DFT results

Calculations on a 4-atom Ni cluster on Ag(111) (unreacted with the surface) with RPBE (remark: the same calculation in r2SCAN+rVV10 missed its lab check) yield an energy of the heaped or upright form less the flat-lying form of -0.15 eV.